DFT results

triclinic ZnCrP2O7 (P-1); r2SCAN+U; V_zz(Zn): 3.84 ×10²¹ V/m²; (V_xx − V_yy)/V_zz at the Zn site: 0.15; magnitude of the Zn quadrupole coupling constant: 11.3 MHz; highest-frequency Zn NQR line: 3.39 MHz; V_zz(Cr): -2.30 ×10²¹ V/m²; (V_xx − V_yy)/V_zz at the Cr site: 0.76
Ni7Zn2Ga3 (Fmmm); DFT (r2SCAN); V_zz(Zn): -1.94 ×10²¹ V/m²; (V_xx − V_yy)/V_zz at the Zn site: 0.07; magnitude of the Zn quadrupole coupling constant: 5.73 MHz; highest-frequency Zn NQR line: 1.72 MHz
tetragonal Hf2Pd2InBi (I-42d); DFT (r2SCAN); V_zz(Hf): -8.78 ×10²¹ V/m²; (V_xx − V_yy)/V_zz at the Hf site: 0.98; magnitude of the Hf quadrupole coupling constant: 715 MHz; highest-frequency Hf NQR line: 137 MHz; V_zz(In): -1.58 ×10²¹ V/m²; (V_xx − V_yy)/V_zz at the In site: 0.00
rhombohedral La4InAl3 (R-3m); DFT (r2SCAN); V_zz(In): -0.48 ×10²¹ V/m²; (V_xx − V_yy)/V_zz at the In site: 0.00; magnitude of the In quadrupole coupling constant: 9.05 MHz; highest-frequency In NQR line: 1.51 MHz
tetragonal CaNiRhAs2 (I-4m2); DFT (r2SCAN); V_zz(Ca): -0.76 ×10²¹ V/m²; (V_xx − V_yy)/V_zz at the Ca site: 0.00; magnitude of the Ca quadrupole coupling constant: 0.752 MHz; highest-frequency Ca NQR line: 0.161 MHz; V_zz(Ni): 1.60 ×10²¹ V/m²; (V_xx − V_yy)/V_zz at the Ni site: 0.00
monoclinic Rb3MnO4 (C2); r2SCAN+U; V_zz(Mn): -0.69 ×10²¹ V/m²; (V_xx − V_yy)/V_zz at the Mn site: 0.25; magnitude of the Mn quadrupole coupling constant: 5.47 MHz; highest-frequency Mn NQR line: 1.62 MHz
hexagonal Ti4C2SbTe (P-6m2); DFT (r2SCAN); V_zz(Te): 0.85 ×10²¹ V/m²; (V_xx − V_yy)/V_zz at the Te site: 0.00
monoclinic Ba12InC18H4 (C2/m); r2SCAN+rVV10; V_zz(In): 0.23 ×10²¹ V/m²; (V_xx − V_yy)/V_zz at the In site: 0.05; magnitude of the In quadrupole coupling constant: 4.33 MHz; highest-frequency In NQR line: 0.722 MHz
Sr2BiPuO6 (C2/m); r2SCAN+U; V_zz(Sr): -6.17 ×10²¹ V/m²; (V_xx − V_yy)/V_zz at the Sr site: 0.65; magnitude of the Sr quadrupole coupling constant: 45.5 MHz; highest-frequency Sr NQR line: 7.32 MHz; V_zz(Bi): -4.05 ×10²¹ V/m²; (V_xx − V_yy)/V_zz at the Bi site: 0.70
tetragonal Cs2USeBr5 (I4mm); r2SCAN+U; V_zz(Cs): -2.22 ×10²¹ V/m²; (V_xx − V_yy)/V_zz at the Cs site: 0.10; magnitude of the Cs quadrupole coupling constant: 0.184 MHz; highest-frequency Cs NQR line: 0.039 MHz; V_zz(Se): 0.95 ×10²¹ V/m²; (V_xx − V_yy)/V_zz at the Se site: 0.00
Na2TlBiSe4 (P2/m); r2SCAN+rVV10; V_zz(Tl): 3.57 ×10²¹ V/m²; (V_xx − V_yy)/V_zz at the Tl site: 0.65; V_zz(Bi): 3.19 ×10²¹ V/m²; (V_xx − V_yy)/V_zz at the Bi site: 0.26; magnitude of the Bi quadrupole coupling constant: 32.5 MHz; highest-frequency Bi NQR line: 5.39 MHz
CsTlBeF4 (P21/m); DFT (r2SCAN); V_zz(Cs): 4.22 ×10²¹ V/m²; (V_xx − V_yy)/V_zz at the Cs site: 0.33; magnitude of the Cs quadrupole coupling constant: 0.350 MHz; highest-frequency Cs NQR line: 0.074 MHz; V_zz(Tl): -6.18 ×10²¹ V/m²; (V_xx − V_yy)/V_zz at the Tl site: 0.92
triclinic Ba2Co2As2N (P-1); DFT (r2SCAN); V_zz(N): -1.33 ×10²¹ V/m²; (V_xx − V_yy)/V_zz at the N site: 0.20; magnitude of the N quadrupole coupling constant: 0.657 MHz; highest-frequency N NQR line: 0.526 MHz
monoclinic SrCaMnRuO6 (P2_1); r2SCAN+U; V_zz(Sr): -4.53 ×10²¹ V/m²; (V_xx − V_yy)/V_zz at the Sr site: 0.73; magnitude of the Sr quadrupole coupling constant: 33.4 MHz; highest-frequency Sr NQR line: 5.32 MHz; V_zz(Ca): -1.90 ×10²¹ V/m²; (V_xx − V_yy)/V_zz at the Ca site: 0.37
trigonal CsRbTiF6 (P312); DFT (r2SCAN); V_zz(Cs): 1.04 ×10²¹ V/m²; (V_xx − V_yy)/V_zz at the Cs site: 0.00; magnitude of the Cs quadrupole coupling constant: 0.086 MHz; highest-frequency Cs NQR line: 0.018 MHz; V_zz(Rb): 6.71 ×10²¹ V/m²; (V_xx − V_yy)/V_zz at the Rb site: 0.00
Ta5Ni (C2/m); DFT (r2SCAN); V_zz(Ni): -2.73 ×10²¹ V/m²; (V_xx − V_yy)/V_zz at the Ni site: 0.64; magnitude of the Ni quadrupole coupling constant: 10.7 MHz; highest-frequency Ni NQR line: 5.69 MHz
hexagonal LaAg2Al (P6_3/mmc); DFT (r2SCAN); V_zz(Al): 1.03 ×10²¹ V/m²; (V_xx − V_yy)/V_zz at the Al site: 0.00; magnitude of the Al quadrupole coupling constant: 3.64 MHz; highest-frequency Al NQR line: 1.09 MHz
monoclinic Pd2OF3 (Pm); DFT (r2SCAN); V_zz(O): -14.6 ×10²¹ V/m²; (V_xx − V_yy)/V_zz at the O site: 0.15; magnitude of the O quadrupole coupling constant: 9.07 MHz; highest-frequency O NQR line: 2.71 MHz
rhombohedral YMg2Pt4Al (R-3m); DFT (r2SCAN); V_zz(Y): -1.36 ×10²¹ V/m²; (V_xx − V_yy)/V_zz at the Y site: 0.00; V_zz(Mg): 1.31 ×10²¹ V/m²; (V_xx − V_yy)/V_zz at the Mg site: 0.00; magnitude of the Mg quadrupole coupling constant: 6.32 MHz; highest-frequency Mg NQR line: 1.90 MHz
monoclinic Tl3InSb2Se6 (C2/m); r2SCAN+rVV10; V_zz(In): 1.10 ×10²¹ V/m²; (V_xx − V_yy)/V_zz at the In site: 0.62; magnitude of the In quadrupole coupling constant: 20.6 MHz; highest-frequency In NQR line: 3.33 MHz; V_zz(Sb): 0.31 ×10²¹ V/m²; (V_xx − V_yy)/V_zz at the Sb site: 0.54
monoclinic Tl2AgUSe4 (P2/m); r2SCAN+rVV10; V_zz(Ag): 1.30 ×10²¹ V/m²; (V_xx − V_yy)/V_zz at the Ag site: 0.68
orthorhombic Pd3Au2Bi (Cmmm); DFT (r2SCAN); V_zz(Bi): -24.3 ×10²¹ V/m²; (V_xx − V_yy)/V_zz at the Bi site: 0.21; magnitude of the Bi quadrupole coupling constant: 248 MHz; highest-frequency Bi NQR line: 41.2 MHz
KRa4F10 (I4/m); DFT (r2SCAN); V_zz(K): 0.07 ×10²¹ V/m²; (V_xx − V_yy)/V_zz at the K site: 0.00; magnitude of the K quadrupole coupling constant: 0.103 MHz; highest-frequency K NQR line: 0.052 MHz; V_zz(Ra): 8.68 ×10²¹ V/m²; (V_xx − V_yy)/V_zz at the Ra site: 0.19
tetragonal Y2MgPt4Ga3 (P-4m2); DFT (r2SCAN); V_zz(Y): 4.53 ×10²¹ V/m²; (V_xx − V_yy)/V_zz at the Y site: 0.10; V_zz(Mg): -0.97 ×10²¹ V/m²; (V_xx − V_yy)/V_zz at the Mg site: 0.00; magnitude of the Mg quadrupole coupling constant: 4.69 MHz; highest-frequency Mg NQR line: 1.41 MHz